crystal; symmetry; system; experimental value; method; remark; result
triclinic NaPO3; P-1, no. 2; Cl_O center, site 2i at 0.13 0.73 0.51; -; r²SCAN with HSE06 band edges; -; full width at half maximum of the emission band at room temperature for hole capture at charge -1 0.88 eV
MgO; -; Al_Mg–V_O center; -; PBE0; -; "pairing energy (positive means attraction) for Al_Mg• + V_O•• ⇌ (Al_Mg-V_O)••• -0.76 eV; pairing energy (positive means attraction) for Al_Mg• + V_O• ⇌ (Al_Mg-V_O)•• -0.46 eV; pairing energy (positive means attraction) for Al_Mg• + V_O× ⇌ (Al_Mg-V_O)• 0.03 eV"
hexagonal BiTa7O19; P-6c2, no. 188; neutral V_Bi center, Bi-rich; -; r²SCAN; -; "unrelaxed defect formation energy 9.14 eV; variation of the total magnetic moment 1 μB"
triclinic CaZrGeO5; P-1, no. 2; F_O center, site 2i at 0.28 0.37 0.6; -; r²SCAN with HSE06 band edges; -; "E_ZPL (hole capture, initial charge -1) 3.38 eV; structural relaxation energy after a defect of charge -1 captures a hole 1.61 eV; ⟨ħω⟩ (h⁺ capture, initial q = -1) 52 meV; HR factor S, lower limit (h⁺ capture, charge state -1) 30.7; classical barrier for nonradiative hole capture in charge state -1 0.49 eV; E_em (radiative h⁺ capture, initial charge -1) 1.78 eV"
cubic Ni2GaO4; Fd-3m, no. 227; (1 0 0) face, a half-occupied layer of Ga termination above Ni2O4; -; r²SCAN; -; surface energy γ 1.3 J/m2
monoclinic Tb3ONSe2; C2/m, no. 12; Mg_Tb center, site 4i at 0.19 0 0.68, in the growth that favours it most; -; r²SCAN with HSE06 band edges; further charges may be stable; defect formation energy with E_F halfway between the VBM and CBM 1.18 eV
triclinic Cu5Sc5O13; P1, no. 1; (2 1 1) face, O termination above 3 O; -; r²SCAN; -; electron work function 4.9 eV
monoclinic Cu2TiTe3; C2/m, no. 12; Mg_Cu center, site 4i at 0.05 0 0.15, in the growth that favours it most; -; r²SCAN with HSE06 band edges; -; "defect formation energy of the +1 charge state for E_F at the valence band edge 0.84 eV; defect formation energy of the 0 charge state for E_F at the valence band edge 1.12 eV"
cubic La2O3; Ia-3; (110) surface, ending in LaO2 over O, from the bulk band edges; La2O3 (P-3m1): electron affinity 1.9 eV; r²SCAN; -; electron affinity χ 0.6 eV
PrAl3(BO3)4; C2/c; (001) surface, ending in O over O and Al, from the bulk band edges; -; HSE; 4f levels left out; ionisation energy 8.7 eV
InCrTe4; C2/m; -; -; r²SCAN+rVV10; -; "absolute local spin moment on Cr including SOC 3.18 μB; absolute local spin moment on Te including SOC 0.11 μB"
Ca5Ir3O12; P-62m; (10-10) surface, ending in O over O and CaIr; -; r²SCAN; -; surface energy γ 1.0 J/m2
orthorhombic MgB2C2; Cmce, no. 64; P_C center, site 8f at 0 0.08 0.77, in the growth that favours it most; -; r²SCAN with HSE06 band edges; -; "defect formation energy of the +1 charge state for E_F at the valence band edge 1.36 eV; defect formation energy of the 0 charge state for E_F at the valence band edge 3.13 eV; defect formation energy of the -1 charge state for E_F at the valence band edge 5.47 eV"
monoclinic InGaZnO4; P2/m, no. 10; N_O–V_Ga center, an ordered alloy; -; r²SCAN; "the host may rearrange around N_O–v_Ga(0); the host may rearrange around v_Ga(0); v_Ga can rearrange into a lower defect"; pairing energy (positive means attraction) for N_O× + V_Ga× ⇌ (N_O-V_Ga)× 3.27 eV
tilasite (CaMg(AsO4)F); -; Cl_O center, site 8f at 0.18 0.44 0.92; -; DD-RSH-CAM; -; "transition level (+/−) above E_v 5.94 eV; transition level (+/−) below E_c 2.90 eV"
tetragonal SmMg2H7; P41212, no. 92; (0 0 1) face, H termination above a half-occupied layer of H, Mg and SmH3, from the bulk band edges; -; HSE; 4f levels left out; electron affinity χ 3.1 eV